First-principles data

With HSE06, we obtain for substitutional C on an O site with added H near the amorphous Al<sub>2</sub>O<sub>3</sub>/amorphous InGa<sub>3</sub>Zn<sub>2</sub>O<sub>8</sub> interface (5.9 angstroms inside the InGa<sub>3</sub>Zn<sub>2</sub>O<sub>8</sub> (amorphous) from interface 1) (remark: one site in one model; includes a wider rearrangement of the stack; an unsure charge correction; the passivant doesn't stay bonded at the defect; its depth differs with its charge; not checked against measurements) a H dissociation energy to interstitial H 5.5 Å into a-InGa<sub>3</sub>Zn<sub>2</sub>O<sub>8</sub>, E<sub>F</sub> at the VBM of a-InGa<sub>3</sub>Zn<sub>2</sub>O<sub>8</sub> of -0.42 eV, an energy to release H to an interstitial site 5.5 Å into amorphous InGa<sub>3</sub>Zn<sub>2</sub>O<sub>8</sub>, Fermi level at mid-gap of amorphous InGa<sub>3</sub>Zn<sub>2</sub>O<sub>8</sub> of -0.42 eV and a hydrogen binding energy with respect to interstitial H 5.5 Å into amorphous InGa<sub>3</sub>Zn<sub>2</sub>O<sub>8</sub> (positive = bound), Fermi level at the conduction-band minimum of amorphous InGa<sub>3</sub>Zn<sub>2</sub>O<sub>8</sub> of -0.42 eV.